RPBE ΔSCF on r²SCAN+rVV10 geometries run on bare RuAl(110), F atom (bonded to Ti, and to Al of the surface; one of 2 alike) of intact adsorbed TiF4, coverage 1.00 per nm² (remark: not checked against measurements) finished: ΔEB(F 1s) relative to Ti-bonded F in TiF4 gas with the surface's pre-adsorption work function added = -3.51 eV
HSE06 ΔSCF on r²SCAN geometries run on InGaZnO4 (P2/m), F on O's site next to Li on Zn's site, Ga and Zn ordered in rows, charge 0, on the O site with 1 Zn at 1.98 Å and 3 In at 2.15 to 2.17 Å, atom: F with 1 Li at 2.10 Å and 3 In at 2.27 to 2.29 Å, part of the defect (remark: such values missed their lab check, which had only other elements) finished: F 1s binding energy minus that of fluorine substituting for oxygen in charge state +1 = -0.57 eV